{"formula": "Hg2PCl2", "sg": "C2/m, monoclinic", "case": "copper at the mercury position (CuHg) (next to 1 Cl and 1 P), 1 in 12", "xc": "PBEsol", "total spin magnetic moment of the cell [μB]": 1, "maximum local spin moment [μB]": 0.378}
{"formula": "NbFe2", "sg": "Fd-3m", "case": "Zn substituting for Fe, 1 in 16", "xc": "r²SCAN", "remark": "doubtful", "total spin magnetic moment of the cell [μB]": 30.77}
{"formula": "Mn4SnO8", "sg": "C2/m", "case": "S substituting for O (site 2 of 3), 1 in 16", "xc": "LDA", "remark": "not the ground state", "total spin magnetic moment of the cell [μB]": 32, "maximum local spin moment [μB]": 3.902}
{"formula": "CdZn6S7", "sg": "C2", "case": "Sb substituting for Zn (site 3 of 3), 1 in 12", "xc": "r2SCAN+D4", "remark": "doubtful", "total spin magnetic moment of the cell [μB]": 0.500, "maximum local spin moment [μB]": 0.166}
{"formula": "NbVI6", "sg": "P-31m", "case": "neutral I vacancy, 24-atom cell", "xc": "r2SCAN+rVV10", "total spin magnetic moment of the cell [μB]": 5, "maximum local spin moment [μB]": 2.571}
{"formula": "LaCrF6", "sg": "Fm-3m", "case": "neutral Cu interstitial, 32-atom cell", "xc": "r2SCAN+rVV10", "total spin magnetic moment of the cell [μB]": 13, "maximum local spin moment [μB]": 2.538}
{"formula": "NbCa3N3", "sg": "Cmcm, orthorhombic", "case": "oxygen at the nitrogen position (ON) (6-fold site), 1 in 12", "xc": "HSE06", "remark": "doubtful", "total spin magnetic moment of the cell [μB]": 0.003, "maximum local spin moment [μB]": 0.050}
{"formula": "BiI", "sg": "P-1, triclinic", "case": "neutral iodine vacancy (VI) (site 3 of 4), 32-atom cell", "xc": "LDA", "total spin magnetic moment of the cell [μB]": 0.995, "maximum local spin moment [μB]": 0.508}
{"formula": "HZn2BO4", "sg": "P21, monoclinic", "case": "neutral boron vacancy (VB), 32-atom cell", "xc": "LDA", "total spin magnetic moment of the cell [μB]": 1, "maximum local spin moment [μB]": 0.733}
{"formula": "GaAuSe2", "sg": "Cc, monoclinic", "case": "neutral gallium vacancy (VGa), 32-atom cell", "xc": "r²SCAN", "remark": "doubtful: the moment doesn't fit the electron count, so bands are partly filled on this k-mesh", "total spin magnetic moment of the cell [μB]": 0.776, "maximum local spin moment [μB]": 0.183}
{"formula": "MgZn3S2Te2", "sg": "P3m1", "case": "Cu substituting for Mg (next to 3 S and 1 Te), 1 in 6", "xc": "r²SCAN", "remark": "doubtful", "total spin magnetic moment of the cell [μB]": 0.292, "maximum local spin moment [μB]": 0.048}
{"formula": "Al6C3N2", "sg": "R-3m", "case": "Te substituting for N, 1 in 8", "xc": "PBEsol", "remark": "doubtful", "total spin magnetic moment of the cell [μB]": 0.206, "maximum local spin moment [μB]": 0.007}
{"formula": "MnSr2Te2F2", "sg": "P-4m2, tetragonal", "case": "neutral antisite strontium on the manganese sublattice (SrMn), 28-atom cell", "xc": "mBEEF", "total spin magnetic moment of the cell [μB]": 5, "maximum local spin moment [μB]": 4.363}
{"formula": "ZrSn3S7Se", "sg": "P1", "case": "neutral S vacancy (site 6 of 7), 24-atom cell", "xc": "r2SCAN+D3(BJ)", "remark": "doubtful", "total spin magnetic moment of the cell [μB]": 0.128, "maximum local spin moment [μB]": 0.021}
{"formula": "TiSn3S8", "sg": "R-3m", "case": "neutral Sn interstitial, 24-atom cell", "xc": "TPSS", "remark": "doubtful: the moment doesn't fit the electron count, so bands are partly filled on this k-mesh", "total spin magnetic moment of the cell [μB]": 0.827, "maximum local spin moment [μB]": 0.339}
{"formula": "Cd7S2Te5", "sg": "R3m, rhombohedral", "case": "copper at the cadmium position (CuCd) (site 6 of 7), 1 in 21", "xc": "HSE06", "remark": "doubtful: a missing or small moment may come from starting with too little spin, or none", "total spin magnetic moment of the cell [μB]": 0.000, "maximum local spin moment [μB]": 0.000}
{"formula": "YNaP2O7", "sg": "P21, monoclinic", "case": "germanium at the phosphorus position (GeP) (site 1 of 2), 1 in 8", "xc": "r²SCAN", "total spin magnetic moment of the cell [μB]": 1, "maximum local spin moment [μB]": 0.416}
{"formula": "LaSbO4", "sg": "C2/c, monoclinic", "case": "strontium at the lanthanum position (SrLa), 1 in 8", "xc": "PBEsol", "total spin magnetic moment of the cell [μB]": 1, "maximum local spin moment [μB]": 0.116}
{"formula": "Zn2KRb3Ge2", "sg": "Pm, monoclinic", "case": "barium at the rubidium position (BaRb) (site 3 of 3), 1 in 12", "xc": "r²SCAN", "remark": "doubtful", "total spin magnetic moment of the cell [μB]": 0.250, "maximum local spin moment [μB]": 0.021}
{"formula": "W2Ta2Se7Te", "sg": "Pm, monoclinic", "case": "iron at the tantalum position (FeTa) (next to 5 Se and 1 Te), 1 in 4", "xc": "rVV10", "remark": "doubtful", "total spin magnetic moment of the cell [μB]": 0.542}
{"formula": "Ga3BP4", "sg": "Amm2, orthorhombic", "case": "neutral phosphorus interstitial (P_{i}), 32-atom cell", "xc": "LDA", "remark": "doubtful", "total spin magnetic moment of the cell [μB]": 0.454, "maximum local spin moment [μB]": 0.150}
{"formula": "In3PSb2", "sg": "P3m1, trigonal", "case": "tin at the phosphorus position (SnP) (site 2 of 2), 1 in 6", "xc": "HSE06", "remark": "doubtful: a missing or small moment may come from starting with too little spin, or none", "total spin magnetic moment of the cell [μB]": 0.000, "maximum local spin moment [μB]": 0.000}
{"formula": "ferroelectric NbLiO3", "sg": "R3c, rhombohedral", "case": "cadmium at the niobium position (CdNb), 1 in 8", "xc": "PBEsol", "total spin magnetic moment of the cell [μB]": 1, "maximum local spin moment [μB]": 0.167}
{"formula": "MgSiO3 post-perovskite", "sg": "Cmcm, orthorhombic", "case": "rhodium at the magnesium position (RhMg), 1 in 12", "xc": "r²SCAN", "total spin magnetic moment of the cell [μB]": 1, "maximum local spin moment [μB]": 0.706}